First-principles data

Task: estimate the r²SCAN+rVV10 result for C3H4Cl2CuN2S (P21/c).
Answer: number of 1s electrons per hydrogen atom in filled states 0.6, mean energy of the filled hydrogen 1s states measured from the valence band edge -5.58 eV, number of 3p electrons per sulfur atom in filled states 3.6, mean energy of the filled sulfur 3p states measured from the valence band edge -4.07 eV, number of 3p electrons per chlorine atom in filled states 5.6 and mean energy of the filled chlorine 3p states measured from the valence band edge -1.61 eV

Task: estimate the r²SCAN+rVV10 shifted to the HSE06 gap result for C9H11Cu2N15 (P-1, #2).
Answer: RI at 589 nm (vibration direction 45° from b) 1.67, n (λ = 589 nm, E at 46° to c) 1.89 and RI at 589 nm (vibration direction 46° from b) 2.04

Q: What does r²SCAN+U give for Ba2Pr2Co4O11 (P2/m, #10)?
A: The shear elastic modulus is 76.0 GPa, the elastic modulus (E) is 194 GPa, the Poisson ratio is 0.27, the crystal density is 6.70 g/cc, the modulus of hydrostatic compression is 142 GPa and the universal elastic anisotropy (A_U) is 0.12.

Q: What does r2SCAN meta-GGA give for manganese borohydride (P-4n2, #118)?
A: The shear elastic modulus is 10.0 GPa, the elastic modulus (E) is 27.1 GPa, the Poisson ratio is 0.36, the crystal density is 1.54 g/cc, the modulus of hydrostatic compression is 31.1 GPa and the universal elastic anisotropy (A_U) is 1.8.